First-principles data

- 2H-aluminium nitride, Ca_Al-Ga_Al, charge 0, spin 1/2, about C1 symmetry, nucleus: N with 4 Al at 1.86 to 1.91 Å, 2.79 Å from the atom with the most spin: HSE smallest-magnitude principal value of the ¹⁴N hyperfine tensor 0.60 MHz, principal component of A(¹⁴N) with the second-largest magnitude 0.61 MHz, largest-magnitude principal component of the nitrogen-14 hyperfine interaction 10.0 MHz, core polarisation term of the ¹⁴N isotropic HFCC -2.97 MHz